Computed values

Mg5Rh2Pt (No. 55), neutral antisite Rh on the Pt sublattice, 32-atom cell | LAK | near-Fermi-level density of states (DOS, window half-width ≈ 0.4 eV): 0.350 states/eV per atom
Y2GaSi2 (No. 127), Sn atom occupying a Ga lattice site, 1 in 6 | r²SCAN+rVV10 | near-Fermi-level density of states (DOS, window half-width ≈ 0.4 eV): 0.349 states/eV per atom
IrNiSe4 (No. 12), neutral Ir vacancy defect, 36-atom cell | HSEsol | near-Fermi-level density of states (DOS, window half-width ≈ 0.4 eV): 0.293 states/eV per atom
NiCu5Al2 (Fddd), Hg substituting for Al, 1 in 8 | r2SCAN | near-Fermi-level density of states (DOS, window half-width ≈ 0.4 eV): 0.362 states/eV per atom
L12 Pt3Ag (No. 221), Li atom occupying a Pt lattice site, 4.17% Li | HSE06 | near-Fermi-level density of states (DOS, window half-width ≈ 0.4 eV): 0.582 states/eV per atom
Zr5Ga3 (No. 193), Ti atom occupying a Zr lattice site (8-fold site), 1 in 20 | HSE12s | near-Fermi-level density of states (DOS, window half-width ≈ 0.4 eV): 0.684 states/eV per atom
Ca2MgZn4Al3 (No. 21) | PBEsol | near-Fermi-level density of states (DOS, window half-width ≈ 0.4 eV): 0.426 states/eV per atom
TiNb5W2Co4 (No. 139) | HSE06 | near-Fermi-level density of states (DOS, window half-width ≈ 0.4 eV): 0.480 states/eV per atom | spin polarisation of the electronic states near the Fermi level: 38.08 % | largest atomic spin magnetic moment: 1.872 μB
Cu3O (No. 162) | vdW-DF-cx | near-Fermi-level density of states (DOS, window half-width ≈ 0.4 eV): 0.264 states/eV per atom
Au2Ag (No. 62), neutral Au vacancy defect (site 2 of 2), 24-atom cell | LDA | near-Fermi-level density of states (DOS, window half-width ≈ 0.4 eV): 0.274 states/eV per atom
Ti2Nb8Ge3Si3 (No. 1) | PBEsol | near-Fermi-level density of states (DOS, window half-width ≈ 0.4 eV): 0.665 states/eV per atom
NbCo3Ni3Al (No. 38), Ge atom occupying an Al lattice site, 1 in 4 | HISS (remark: doubtful: the cell isn't fully relaxed) | near-Fermi-level density of states (DOS, window half-width ≈ 0.4 eV): 0.312 states/eV per atom | spin polarisation of the electronic states near the Fermi level: -13.16 % | total spin magnetic moment of the cell: 21.3 μB | largest atomic spin magnetic moment: 1.970 μB